Q: What does r2SCAN+rVV10 give for Ca₄AsSe₂I (P2/m, no. 10)?
A: The electron effective mass for density of states calculations is 0.54 m_e, the conduction-band effective DOS at 300 K is 9.9e+18 per cm³, the energy separation to the next conduction band is 1.49 eV, the hole effective mass is 0.58 m_e, the density of states effective mass of holes is 0.87 m_e and the effective density of states in the valence band at 300 K is 2e+19 per cm³.

Q: What does r2SCAN+rVV10 give for FrRbS2 (Imm2)?
A: The electron effective mass for density of states calculations is 0.96 m_e, the conduction-band effective DOS at 300 K is 2.4e+19 per cm³, the energy separation to the next conduction band is 1.44 eV, the hole effective mass is 1.9 m_e, the density of states effective mass of holes is 2.0 m_e and the effective density of states in the valence band at 300 K is 7.2e+19 per cm³.

Task: estimate the DFT (r2SCAN) result for K2NaCrH6 (Fm-3m).
Answer: electron effective mass for density of states calculations 0.86 m_e, conduction-band effective DOS at 300 K 2e+19 per cm³, separation between the lowest conduction band and the next one of the same spin 0.41 eV, density of states effective mass of holes 49 m_e, effective density of states in the valence band at 300 K 8.6e+21 per cm³ and ΔE to next VB (same spin) 0.00 eV

Task: estimate the r2SCAN+rVV10 result for K₃LaAc₂S₆ (C2/m, no. 12).
Answer: electron effective mass for density of states calculations 1.5 m_e, conduction-band effective DOS at 300 K 4.7e+19 per cm³, energy separation to the next conduction band 0.28 eV, hole effective mass 3.6 m_e, density of states effective mass of holes 4.9 m_e and effective density of states in the valence band at 300 K 2.7e+20 per cm³

Q: What does r2SCAN+rVV10 give for SrHgSiS₄ (Ama2, no. 40)?
A: The electron effective mass for density of states calculations is 2.7 m_e, the conduction-band effective DOS at 300 K is 1.1e+20 per cm³, the energy separation to the next conduction band is 0.28 eV, the hole effective mass is 0.69 m_e, the density of states effective mass of holes is 0.92 m_e and the effective density of states in the valence band at 300 K is 2.2e+19 per cm³.

Q: What does DFT (r2SCAN) give for Rb₃YF₆ (I4/mmm, no. 139)?
A: The electron effective mass for density of states calculations is 0.59 m_e, the conduction-band effective DOS at 300 K is 1.1e+19 per cm³, the energy separation to the next conduction band is 2.41 eV, the hole effective mass is 1.9 m_e, the density of states effective mass of holes is 19 m_e and the effective density of states in the valence band at 300 K is 2e+21 per cm³.

Task: estimate the r2SCAN+rVV10 result for CHLiO2 (C2/c).
Answer: electron effective mass for density of states calculations 4.0 m_e, conduction-band effective DOS at 300 K 2e+20 per cm³, energy separation to the next conduction band 0.00 eV, hole effective mass 24 m_e, density of states effective mass of holes 14 m_e and effective density of states in the valence band at 300 K 1.3e+21 per cm³

Task: estimate the r2SCAN+rVV10 result for Cs₃CuCl₅ (Ibam, no. 72).
Answer: electron effective mass for density of states calculations 13 m_e, conduction-band effective DOS at 300 K 1.2e+21 per cm³, separation between the lowest conduction band and the next one of the same spin 0.00 eV, energy distance to the bottom of the conduction band of opposite spin 4.35 eV, hole effective mass 5.7 m_e and density of states effective mass of holes 3.7 m_e

Q: What does r2SCAN+rVV10 give for Ba4GeI4 (C2/m)?
A: The electron effective mass for density of states calculations is 0.59 m_e, the conduction-band effective DOS at 300 K is 1.1e+19 per cm³, the energy separation to the next conduction band is 0.68 eV, the hole effective mass is 2.0 m_e, the density of states effective mass of holes is 4.6 m_e and the effective density of states in the valence band at 300 K is 2.5e+20 per cm³.

Task: estimate the r2SCAN+U result for Ca₂FeNbO₆ (P2₁/c, no. 14).
Answer: electron effective mass for density of states calculations 3.9 m_e, conduction-band effective DOS at 300 K 1.9e+20 per cm³, separation between the lowest conduction band and the next one of the same spin 0.00 eV, hole effective mass 3.0 m_e, density of states effective mass of holes 3.8 m_e and effective density of states in the valence band at 300 K 1.9e+20 per cm³

Q: What does r2SCAN+rVV10 give for Cs₂KGdBr₆ (Fm-3m, no. 225)?
A: The electron effective mass for density of states calculations is 24 m_e, the conduction-band effective DOS at 300 K is 3e+21 per cm³, the separation between the lowest conduction band and the next one of the same spin is 0.05 eV, the energy distance to the bottom of the conduction band of opposite spin is 0.91 eV, the hole effective mass is 2.3 m_e and the density of states effective mass of holes is 8.0 m_e.

Q: What does DFT (r2SCAN) give for Be₂C (beryllium carbide) (Fm-3m, no. 225)?
A: The electron effective mass for density of states calculations is 0.68 m_e, the conduction-band effective DOS at 300 K is 1.4e+19 per cm³, the energy separation to the next conduction band is 4.55 eV, the hole effective mass is 0.41 m_e, the density of states effective mass of holes is 1.5 m_e and the effective density of states in the valence band at 300 K is 4.7e+19 per cm³.